First-principles data

Within r2SCAN+U, the neutral O vacancy (V_O) in orthorhombic manganese hafnium oxide (MnHfO₃) (#73) is found to have a change in net magnetic moment per vacancy of 0.00 μ_B.